DFT results

Crystal, Symmetry, Functional, B0 [GPa]
CdHg6SeS6, Imm2, PET-OMat-S+D3(BJ) (machine-learned potential), 55